{"formula": "vacant O site in amorphous In–Ga–Zn oxide (In:Ga:Zn = 1:1:2)", "case": "realization no. 2 of the 162-atom cell", "xc": "HSE06 (relaxed in HSE06) + transition-state theory with r2SCAN prefactors", "remark": "a learned potential made the glass; not checked against measurements", "effective activation energy of defect diffusion, charge state +2, 100 to 400 °C [eV]": 1.39, "base-10 logarithm of the diffusivity prefactor D0 in cm²/s in the +2 charge state, 100–400 °C": -1.1}
{"formula": "a-HfO₂ with a surface OH coverage of 6.7 per nm²", "case": "reaction O-H* + WCl5 → O-WCl4* + HCl, lateral cell area: 1.19 nm²", "xc": "rev-vdW-DF2//r2SCAN+rVV10", "remark": "r2SCAN+rVV10 missed its lab check on barriers; a higher saddle may lie on the way; includes a rearrangement of the surface; one patch of a glass that a learned potential made; other bonds change too; the saddle may be that of another motion", "energy barrier with respect to the adsorbed state [eV]": 0.80}